Task: estimate the HSE06 result for BaCu$_{2}$Si$_{2}$N [I4/mmm, #139].
Answer: density of states N(E) averaged over approximately E$_{F}$ ± 0.2 eV 0.239 states/eV per atom, G$_{VRH}$ 51.39 GPa, E$_{Hill}$ 130.0 GPa, elastic constant C$_{11}$ 145.2 GPa, elastic constant C$_{12}$ 46.71 GPa and elastic constant C$_{13}$ 60.31 GPa